Simulation summary

## Na4Dy3TmSe8 in R-3m, no. 166
r²SCAN+rVV10 shifted to the HSE06 gap results
real part of the refractive index at 589 nm with the electric field perpendicular to c: 2.58
c-axis refractive index at 589 nm: 2.40

## C18H12CrN3O2 in P-1, no. 2
HSE results
theoretical electronic band gap: 2.6 eV

## Ti5NbAl4 in P4/mmm, no. 123
r²SCAN results
V_zz(Nb): 2.55 ×10²¹ V/m²
asymmetry parameter of the electric field gradient at Nb: 0.00
modulus of the niobium nuclear quadrupole coupling e²Qq/h: 19.7 MHz
frequency of the uppermost Nb NQR line: 3.28 MHz

## Sr2SnGe in P21/m
r²SCAN results
maximum ρλ over the transport axes: 79.4 ×10⁻¹⁶ Ω m²

## AcAsO3 in P2_1/m, no. 11
r²SCAN shifted to the HSE06 gap results
photon energy at which the direct absorption coefficient reaches 1 μm⁻¹: 4.36 eV
theoretical energy difference ΔE (absorption onset minus band gap): 0.12 eV
photon energy at which the direct absorption coefficient reaches 10 μm⁻¹: 5.04 eV
direct optical absorption coefficient α at λ = 589 nm: 0.00 per μm
ideal solar conversion efficiency of a 0.5 micron thick PV cell without phonon-assisted absorption: 0.0 %

## Sc6CoBi2 in P-62m, no. 189
r²SCAN results
logarithmic derivative of the magnetic moment with respect to volume: 0.73
B: 71.9 GPa

## Zr2Pd4Pt in C2/m, no. 12
r²SCAN results
second-order elastic constant C44: 92.2 GPa
second-order elastic constant C55: 59.3 GPa
second-order elastic constant C66: 94.4 GPa
second-order elastic constant C15: -20.5 GPa
second-order elastic constant C25: -0.7 GPa
second-order elastic constant C35: 8.3 GPa

## Sr6Si2O in P21/c
r²SCAN+SOC results
r²SCAN energy gap with spin-orbit interaction: 0.40 eV

## Ho2CuGe4O12 in P-1, no. 2
r²SCAN results
modulus of rigidity (G): 45.0 GPa
Young's modulus of elasticity: 118 GPa
Poisson's ratio σ: 0.31
volumetric mass density: 5.85 g/cm3
B: 93.8 GPa
elastic anisotropy (universal index): 1.0

## Ca3Rh2P2 in Pbcm, no. 57
r²SCAN results
formation energy from the elements: -1.1 eV per atom

## Ti2CuIn in P4/mmm, no. 123
r²SCAN results
real relative permittivity (n² − k²) at 633 nm: 4.1
Im(ε) at 633 nm: 19

## PuPO4 in P21/c
HSE results
theoretical electronic band gap: 3.5 eV

## Tl2OsBr2Cl4 in C2/m, no. 12
r²SCAN+rVV10 results
theoretical min. direct gap: 0.48 eV
bandgap calculated with spin–orbit coupling (SOC): 0.23 eV

## Sc4PdPt2Zn in R-3m, no. 166
r²SCAN results
remark: metallic, and in good metals electrons carry most of the heat
κ_el at 300 K from the Wiedemann–Franz relation: 27 W/m·K
B/G: 3.47
speed of sound (longitudinal): 4.50 km/s
transverse speed of sound: 2.05 km/s
average sound speed v_avg: 2.31 km/s
T_Debye: 263 K
theoretical minimum κ_L: 0.70 W/m·K

## CuAuSn in I4/mmm, no. 139
r²SCAN results
volume: 18 Å^3/atom

## Rb2NaGaI4 in P2/m, no. 10
r²SCAN+rVV10 results
electron occupation of the 4p subshell per rubidium atom: 6.0
band center ε_4p − E_VBM of occupied Rb states: -10.37 eV
electron occupation of the 4s subshell per gallium atom: 2.0
band center ε_4s − E_VBM of occupied Ga states: -3.10 eV
electron occupation of the 4p subshell per gallium atom: 1.0
electron occupation of the 5p subshell per iodine atom: 5.6

## Lu2Co12P7 in P-6, no. 174
r²SCAN results
average Bader volume of Lu: 12.4 Å3
average Bader volume of Co: 10.2 Å3
average Bader volume of P: 13.6 Å3

## Si in Ia-3
r²SCAN results
absorptive part of the interband relative permittivity at 3 eV: 40
absorptive part of the interband relative permittivity at 5 eV: 13

## copper(II) bromide in C2/m, no. 12
r²SCAN+rVV10 shifted to the HSE06 gap results
theoretical energy difference ΔE (absorption onset minus band gap): 0.09 eV
photon energy at which the direct absorption coefficient reaches 10 μm⁻¹: 2.14 eV
direct optical absorption coefficient α at λ = 589 nm: 3.2 per μm
ideal solar conversion efficiency of a 0.5 micron thick PV cell without phonon-assisted absorption: 19.7 %

## Ti10CuSb5 in I422
r²SCAN results
electron occupation of the 5p subshell per antimony atom: 3.8
centroid of the occupied Sb 5p PDOS (E_F = 0): -3.94 eV

## Rb2Nb6VCl18 in R-3
r²SCAN+U results
second-order elastic constant C11: 50.9 GPa
second-order elastic constant C12: 13.7 GPa
second-order elastic constant C13: 17.9 GPa
second-order elastic constant C33: 64.5 GPa
second-order elastic constant C44: 21.5 GPa
second-order elastic constant C14: -3.2 GPa

## Sr2AgBiO6 in P2_1/c, no. 14
r²SCAN results
formation energy from the elements: -1.7 eV per atom

## SrCu2Si2 in I4/mmm
r²SCAN results
lightness (L*): 68
a*: 2
b* coordinate in CIELAB colour space: 0.00
C*: 2

## TiP2Se6 in R3, no. 146
r²SCAN+rVV10 results
second-order elastic constant C15: 2.5 GPa